monoclinic HfO2, In_Hf-F_O associate, lowest formation energy configuration for each q; hybrid DFT (HSE06) (remark: not checked against measurements); hydrostatic strain-induced shift in formation energy for charge state q = 0 at ΔV/V = -1.5% 57 meV; hydrostatic strain-induced shift in formation energy for charge state q = 0 at ΔV/V = +1.5% -60 meV; formation enthalpy change of the defect in charge state 0 with -2% equibiaxial strain in the (001) plane 79 meV; formation enthalpy change of the defect in charge state 0 with +2% equibiaxial strain in the (001) plane -107 meV; ΔE^f (q = 0, σ ∥ [100], ε = -1%) 21 meV; ΔE^f (q = 0, σ ∥ [100], ε = +1%) -24 meV